Simulation summary

- OSG (SiCOH) with two methyl groups per three Si atoms (modeled as Si27C18O45H54), reaction Si-O + HF → Si-F + H-O of one molecule with one Si-O bond, attack at the Si of one SiO3C1 unit, 1.63 Å bond taken as typical, leaving O shared by 2 Si with a bridging angle of 148°: transition-state theory on r2SCAN+rVV10 (remark: not checked against measurements; the glass is a bond-switching model; the highest of 2 saddles; no tunnelling or back reaction) log10(A/s⁻¹) at 900 °C (ZPE term included in A) 12.8